Computed values

r²SCAN gives an O atom (bonded to 2 In and 2 Ga; 2.55 Å from the defect) at interstitial H (charge -1; as a hydroxyl; nearest metals Zn at 2.4 Å, Zn at 2.6 Å, Ga at 2.7 Å, In at 2.7 Å and In at 3.0 Å) in amorphous mixed oxide of indium, gallium and zinc in the atomic proportions 3:2:1 (remark: not checked against measurements; a learned potential made the glass; metals trap two of the electrons, and in HSE06 such forms are almost never as stable as charge +1; includes a lasting rearrangement of the glass; without the cell's charged background, about 0.2 eV higher per unit of positive charge; with the core hole its sign may differ) an initial-state O 1s binding-energy shift (relative to its element's mean in the defect-free film) of 0.90 eV and an initial-state O 1s binding-energy shift (relative to the same atom without the defect) of -0.46 eV.
r²SCAN gives an O atom (bonded to 4 Zn; 3.10 Å from the defect) at an O vacancy (charge 0; the missing O was bonded to 4 Zn; nearest metals Zn at 1.4 Å, Zn at 1.6 Å, Zn at 1.7 Å, Zn at 2.3 Å and Zn at 3.1 Å) in amorphous ternary oxide containing indium and zinc in a mole ratio of 1 to 2 (remark: such values missed their lab check; a learned potential made the glass) a quadrupole coupling C_Q of ¹⁷O of -1.57 MHz and a field-gradient asymmetry η of 0.27.
RPBE//r2SCAN+rVV10 gives the etch step (*O)2SiCl2 + HCl(g) + H2O(g) → (*O)SiCl3 + *OH + H2O(g) (HCl breaking the Si-O back bond, with H2O as the proton's relay) on hydroxylated (0001) surface of α-quartz SiO2 with 9.7 geminal Si-OH groups per nm² (1.44 nm² supercell) (remark: not checked against measurements; a proton is already shared or passed in the adsorbed state) a co-adsorption energy of both molecules before reaction (negative if bound) of -0.35 eV.
ωB97M-V//ωB97X-D3(BJ) gives the formation of Si(CH2)(CH3)3 and HF from Si(CH3)4 and a free F atom via gas-phase abstraction a reaction enthalpy at 298 K of -135.7 kJ/mol, a Gibbs energy of reaction at 100 °C and 1 bar of -153.4 kJ/mol, a Gibbs energy of reaction at 200 °C and 1 bar of -157.9 kJ/mol, a Gibbs energy of reaction at 300 °C and 1 bar of -162.4 kJ/mol and a Gibbs energy of reaction at 400 °C and 1 bar of -166.9 kJ/mol.
harmonic transition-state theory on r2SCAN+rVV10//rev-vdW-DF2 gives the reaction BHF2* → BF2* + H* on Pt(111) (remark: the same calculation in rev-vdW-DF2 missed its lab check on barriers; no saddle was found on the path) a log10 of the forward rate constant in s⁻¹ (200 °C) of 13.0, a log10 of the forward rate constant in s⁻¹ (300 °C) of 13.1, a log10 of the forward rate constant in s⁻¹ (400 °C) of 13.1, a log10 of the backward rate constant in s⁻¹ (300 °C, per site at unit coverages) of 0.2 and a log10 of the reaction probability per collision from the gas (300 °C) of -0.4.
RPBE//r2SCAN+rVV10 predicts that the reaction H(surface) + HCl(g) → Cl(surface) + H2(g) on H-passivated 4H-SiC(0001), one H per surface Si, after H→Cl exchange of 1.0 atoms per nm² (surface unit cell of 0.98 nm²) (remark: r2SCAN+rVV10 missed its lab check on metals; on the hexagonally stacked one of this polytype's two terraces) has a mean reaction energy (from zero up to this coverage) of -0.62 eV.
collision theory for hard spheres 5 Å across gives the gas-phase oxidative addition Rh(MeCp) + SiHCl3 → RhH(SiCl3)(MeCp) (remark: not checked against measurements; no saddle was found, and the real rate may be far lower; needs a change of spin, so may be far slower; may be far slower at low pressure) a log10 of an upper bound on the rate constant in cm³ molecule⁻¹ s⁻¹ (100 °C, singlet path, high-pressure limit) of -9.6, a log10 of an upper bound on the rate constant in cm³ molecule⁻¹ s⁻¹ (200 °C, singlet path, high-pressure limit) of -9.5, a log10 of an upper bound on the rate constant in cm³ molecule⁻¹ s⁻¹ (300 °C, singlet path, high-pressure limit) of -9.5 and a log10 of an upper bound on the rate constant in cm³ molecule⁻¹ s⁻¹ (400 °C, singlet path, high-pressure limit) of -9.5.
rev-vdW-DF2 gives CH3CHI on I-precovered Ir(111) (4.8 I/nm²) (1.03 nm² surface supercell) (remark: this method missed its lab check on clean surfaces; an adsorbed state may be short-lived) a formation energy (against CH4(g), HI(g) and H2(g)) of 1.27 eV.
RPBE gives CuI (copper(I) iodide) (F-43m) (under (111)[11-2] shear, all other stress components relaxed) (remark: not checked against measurements; another distortion may set in much earlier) an engineering shear strain at the peak stress of 36.8 %.
HSE predicts that the Mn_{Ga}–Be_{Ga} center in α-gallium nitride (charge +1, spin 1, about Cs symmetry, nucleus: Be with 3 N at 1.73 Å, part of the defect, 3.43 Å from the atom with the most spin) has an isotropic ⁹Be hyperfine coupling a of -0.26 MHz, an axial ⁹Be hyperfine coupling b (A∥ = a + 2b) of -0.29 MHz, a quadrupole coupling eQVzz/h of ⁹Be of 1.85 MHz, a field-gradient asymmetry η of 0.00, a net spin on the atom (in its Voronoi cell) of 0.006 electrons and a net p spin on the atom (in its PAW sphere) of 0.002 electrons.
r²SCAN gives an O atom (bonded to 4 Zn; 3.27 Å from the defect) at interstitial H (charge -1; as a hydroxyl; nearest metals Zn at 2.4 Å, Zn at 2.5 Å, Zn at 2.7 Å, Zn at 2.8 Å and In at 2.8 Å) in amorphous ternary oxide containing indium and zinc in a mole ratio of 1 to 5 (remark: such values missed their lab check; a learned potential made the glass; it may ionize in a larger cell; metals trap two of the electrons, and in HSE06 such forms are almost never as stable as charge +1; includes a lasting rearrangement of the glass) a quadrupole coupling C_Q of ¹⁷O of 2.56 MHz and a field-gradient asymmetry η of 0.80.
RPBE on r2SCAN geometries predicts that interstitial rhenium diffusion in MoC (molybdenum monocarbide) (P-6m2) (remark: not checked against measurements) has a migration barrier (within the (001) plane) of 2.43 eV, a upper bound on the migration barrier (in all three dimensions) of 3.59 eV, a solution energy at the highest saddle (against bulk Re) of 11.30 eV, an energy of the true interstitial above the lowest form, where it takes a host atom's site of 0.20 eV and a migration barrier as a true interstitial, never resting on a host atom's site of 2.23 eV.